Computed values

Calculations on a surface Ni atom (bonded to H, 6 Al and 4 Ni; 0.2 Å below the adsorbate-free surface's top heavy atom; one of 2 alike) beside reacted HI (split into I (on Al and Ni) and H (on Ni)) on bare (110) face of NiAl (coverage 1.08 per nm²) with RPBE ΔSCF on r2SCAN+rVV10 geometries (remark: its lab check passed, but had no case like this; other products may be lower) yield a core-level Ni 2p3/2 binding energy (from the Fermi level, calibrated to one measured line) of 852.79 eV and a core-level Ni 2p3/2 binding-energy shift (relative to the substrate's own line) of -0.08 eV. Calculations on a surface Ni atom (bonded to 4 Si, and to F of the adsorbate; 0.2 Å above the adsorbate-free surface's top heavy atom) beside reacted MoF6 (split into F4Mo (on Ni and Si) and 2 × F (on Si)) on bare (010) surface of NiSi (space group Pnma, b < a and b < c) (coverage 0.89 per nm²) with RPBE ΔSCF on r2SCAN+rVV10 geometries (remark: its lab check passed, but had no case like this; the thin slab distorts; the surface is metastable, as it has a lower form; its calibration, in a metal, may not carry over; other products may be lower) yield a core-level Ni 2p3/2 binding energy (from the Fermi level, calibrated to one measured line) of 853.05 eV.